YCo [Pnma] by r²SCAN -> energy gain of the most stable altermagnetic configuration over the lowest non-altermagnetic one -2.0 meV per magnetic atom
NaBe3AlC2H2 [P63mc] by r²SCAN -> net spin moment 0.00 μB per atom
Ba2Sb2O7 [Imma] by r²SCAN -> bulk modulus K 139 GPa
Bi2O3 [P-421c], (001) surface by r²SCAN -> surface energy 0.39 J m⁻²
AgInO(AsO4) [C2/c] by r²SCAN+rVV10 -> largest site-resolved magnetic moment 0.41 μB, saturation magnetic polarisation Js 0.00 T, energy gain of the FM state over the most stable alternative spin configuration -29 meV per magnetic atom
Nb2MnAl5 [P-4m2] by r²SCAN -> bulk modulus K 129 GPa
Ti2NbO5 [Pmn21] by r²SCAN+U -> enthalpy of formation -3.05 eV/atom
SrMgPF [P-3m1] by r²SCAN -> net spin moment 0.00 μB per atom
SbBSeS3 [P-1] by r²SCAN+rVV10 -> enthalpy of formation -0.32 eV/atom
Bi2Ir2O7 [Fd-3m] by r²SCAN -> enthalpy of formation -1.11 eV/atom
Cu3Ga2P4 [P3m1] by r²SCAN+rVV10 -> calculated electronic band gap 0.00 eV
Co2NbTe6 [P63/mmc] by r²SCAN+rVV10 (remark: the magnetic order is undecided) -> net spin moment 0.00 μB per atom